1. CoCu3 (space group Pm-3m), tetrahedral magnetic structure: r²SCAN magnetic moment 0.0 μB/atom
2. AgMnInTe3 (space group Cm), 120° spiral spin structure: PBEsol magnetic moment 0.0 μB/atom
3. HfTi2Cr2N5 (space group R3m), +2.4% biaxial strain in the (0001) plane, other dimensions held: HSE06 magnetic moment 0.5 μB/atom
4. PtNi4 (space group I4/mmm), AFM stacking of FM (100) layers: PBEsol+SOC (remark: doubtful: a label or description may not fit the structure that was computed) magnetic moment 0.0 μB/atom
5. RhCo6Pt (space group P-6m2): optB86b-vdW magnetic moment 1.4 μB/atom
6. NbCo5 (space group Cmmm), AFM stacking of FM (100) layers: PBEsol+SOC magnetic moment 0.0 μB/atom
7. Rb3MnCl5 (space group I4/mcm), on the lattice of Cs3MnCl5: HSE06 magnetic moment 0.6 μB/atom
8. Na2MnSnS4 (space group I-4), using the Na2MnSnSe4 cell parameters: LDA magnetic moment 0.0 μB/atom